{"compound": "Sc3ZrC2", "space_group": "R-3m", "method": "r2SCAN", "rigidity modulus [GPa]": 61, "Young's modulus [GPa]": 152}
{"compound": "scandium indium oxide ScIn₃O₆", "space_group": "No. 206", "method": "r2SCAN", "rigidity modulus [GPa]": 67, "Young's modulus [GPa]": 178}
{"compound": "VO₂(B)", "space_group": "No. 12", "method": "r²SCAN+U", "rigidity modulus [GPa]": 63, "Young's modulus [GPa]": 169}
{"compound": "beryllium boride BeB₂", "space_group": "No. 63", "method": "r2SCAN", "rigidity modulus [GPa]": 171, "Young's modulus [GPa]": 387, "observed": "BeB2 (phase not stated): shear modulus = 154 GPa (ceramic, contains small amount of Be2B, density 2.25 g/cm3)"}
{"compound": "thallium tantalum sulfide TlTa₆S₄", "space_group": "No. 26", "method": "r2SCAN", "rigidity modulus [GPa]": 19, "Young's modulus [GPa]": 52}
{"compound": "Co2Si-type Ni₂Ge", "method": "r2SCAN", "rigidity modulus [GPa]": 48, "Young's modulus [GPa]": 133}
{"compound": "scandium copper arsenide Sc₂CuAs", "space_group": "No. 63", "method": "r2SCAN", "rigidity modulus [GPa]": 34, "Young's modulus [GPa]": 90}
{"compound": "MgHf12N6S12", "space_group": "P-31m", "method": "r2SCAN", "rigidity modulus [GPa]": 51, "Young's modulus [GPa]": 130}
{"compound": "HfTi2N3", "space_group": "Pnma", "method": "r2SCAN", "rigidity modulus [GPa]": 179, "Young's modulus [GPa]": 442}
{"compound": "Ta-Au compound TaAu₂", "space_group": "No. 71", "method": "r2SCAN", "rigidity modulus [GPa]": 68, "Young's modulus [GPa]": 185}
{"compound": "calcium gadolinium aluminum oxide CaGdAlO₄", "space_group": "No. 107", "method": "r2SCAN", "rigidity modulus [GPa]": 111, "Young's modulus [GPa]": 276}
{"compound": "nickel aluminum oxide NiAlO₂", "space_group": "No. 12", "method": "r2SCAN", "rigidity modulus [GPa]": 98, "Young's modulus [GPa]": 250}
{"compound": "bismuth titanium oxide Bi₂Ti₄O₁₁", "space_group": "No. 15", "method": "r²SCAN+rVV10", "rigidity modulus [GPa]": 70, "Young's modulus [GPa]": 178}
{"compound": "yttrium thorium silicide YThSi₂", "space_group": "No. 63", "method": "r2SCAN", "rigidity modulus [GPa]": 63, "Young's modulus [GPa]": 156}
{"compound": "technetium germanide TcGe", "space_group": "No. 198", "method": "r2SCAN", "rigidity modulus [GPa]": 92, "Young's modulus [GPa]": 241}
{"compound": "alpha-IrSn₄", "method": "r2SCAN", "rigidity modulus [GPa]": 48, "Young's modulus [GPa]": 123}
{"compound": "lead platinum tin oxide Pb₂PtSn₃O₁₂", "space_group": "No. 65", "method": "r²SCAN+rVV10", "rigidity modulus [GPa]": 76, "Young's modulus [GPa]": 202}
{"compound": "scandium bismuth arsenide Sc₂BiAs", "space_group": "No. 129", "method": "r2SCAN", "rigidity modulus [GPa]": 44, "Young's modulus [GPa]": 109}
{"compound": "Na3Y4AgSe4S4", "space_group": "Cm", "method": "r2SCAN", "rigidity modulus [GPa]": 27, "Young's modulus [GPa]": 68}
{"compound": "Ti₁₆Cu₁₁P₁₆S₈", "space_group": "No. 164", "method": "r2SCAN", "rigidity modulus [GPa]": 45, "Young's modulus [GPa]": 120}
{"compound": "copper sulfide CuS", "space_group": "No. 166", "method": "r2SCAN", "rigidity modulus [GPa]": 16, "Young's modulus [GPa]": 42}
{"compound": "titanium tin oxide TiSn₃O₈", "space_group": "No. 65", "method": "r2SCAN", "rigidity modulus [GPa]": 103, "Young's modulus [GPa]": 266}
{"compound": "yttrium iridium boride Y₂Ir₅B₂", "space_group": "No. 166", "method": "r2SCAN", "rigidity modulus [GPa]": 103, "Young's modulus [GPa]": 269}
{"compound": "WMo2Al", "space_group": "Fm-3m", "method": "r2SCAN", "rigidity modulus [GPa]": 78.9, "Young's modulus [GPa]": 213}